Q: What does rev-vdW-DF2 give for the band of the antisymmetric C-H stretch of CH3 bonded to Ge (2 modes per cell) at the reacting site after the step SiH3CH3(g) → SiH3* + CH3* (at neighbouring atoms of two dimers in one row (bare Ge and bare Ge)) on Si(001)-2×1 with all other surface sites capped by H (2.4 nm² cell) (remark: the product may have lower forms)?
A: The intensity-weighted mean harmonic frequency is 3038 1/cm.